DFT results

Crystal	Symmetry	Case	experiment	Method	Remark	Result
FeCo2Ni	P4/mmm, no. 123	-	-	r2SCAN	-	density of states within about 0.2 eV of the Fermi level 1.049 states/eV per atom; mean Fermi velocity 2.729 10⁵ m/s; spin polarisation near the Fermi level -77.56 %; largest spin moment on one atom 2.801 μB
VMnP2S6	C2	-	-	rVV10	-	density 2.995 g/cm³; mean distance to the nearest neighbour 2.164 Å; lattice constant a 5.985 Å; lattice constant b 10.38 Å; lattice constant c 6.725 Å; β of the conventional cell 107.1 °
HfNbC2	P4/mmm, no. 123	-	-	r2SCAN	-	lowest optical phonon at the zone centre (negative if imaginary) 187.4 cm⁻¹
Sr2PbGeO6	Fm-3m	-	-	r2SCAN	-	density 7.061 g/cm³; mean distance to the nearest neighbour 2.105 Å; lattice constant a 8.033 Å; mean distance from the Ge site to its 6 nearest neighbours 1.891 Å
SrAl2TiO6	P-3m1, no. 164	-	-	PBE	-	density 4.079 g/cm³; mean distance to the nearest neighbour 1.917 Å; lattice constant a 3.421 Å; lattice constant c 11.47 Å; mean distance from the Ti site to its 8 nearest neighbours 2.122 Å
Pb3SeTe2	P-6m2, no. 187	constrained to the Ca3SeTe2 lattice	-	PBEsol	-	mean distance to the nearest neighbour 3.070 Å; mean distance from the Pb site to its first shell of neighbours 3.129 Å
Ga2AlAs3	Imm2, no. 44	ε_[010] = +1.6%, uniaxial	-	PET-OMat-S (machine-learned potential)	-	lowest optical phonon at the zone centre (negative if imaginary) 76.56 cm⁻¹
C16 Zr2Ni	I4/mcm, no. 140	(001) biaxial strain, ε∥ = +1.6%, ε⊥ = 0	-	PBE	-	density of states within about 0.2 eV of the Fermi level 1.160 states/eV per atom; energy relative to the unstrained cell 8.066 meV/atom; mean in-plane stress, positive in tension 4.227 GPa
ordered Mg0.2Cd0.8O	R3m, no. 160	-	-	LDA	without LO-TO splitting	highest zone-center phonon frequency 591 cm-1
ZnTe	F-43m	+2.4% biaxial strain in the (001) plane	unstrained ZnTe (zincblende, F-43m): electronic permittivity 7.3	PBE	doubtful	mean electronic relative permittivity 9.336
dicalcium germanide	Fm-3m, no. 225	under biaxial strain of +1.5% in the (001) plane	-	PBE	-	density 2.641 g/cm³; mean distance to the nearest neighbour 3.148 Å; shortest distance from Ca to its first shell of neighbours 3.148 Å; longest distance from Ca to its first shell of neighbours 3.148 Å; strain normal to the (001) plane -0.452 %
PdCu5Sn2	Pm, no. 6	-	-	PBEsol	-	density of states within about 0.2 eV of the Fermi level 0.304 states/eV per atom
Mg2GaVP4	I-4, no. 82	(100) biaxial strain, ε∥ = +2%, ε⊥ = 0	-	PET-OMAD-S (machine-learned potential)	-	lowest optical phonon at the zone centre (negative if imaginary) 96.03 cm⁻¹
VNb2TaO8	Pm	+6.75% shear strain between [010] and [100]	-	MACE-MPA-0 (machine-learned potential)	-	energy relative to the unstrained cell 11.18 meV/atom; shear stress 4.469 GPa
SnSi5C6	C2, no. 5	5 GPa	-	GFN1-xTB (tight binding)	-	volume 11 Å³/atom
ordered ZnSe0.75Te0.25	P3m1, no. 156	-	-	PET-MAD-S 1.6 (machine-learned potential)	-	volume 24 Å³/atom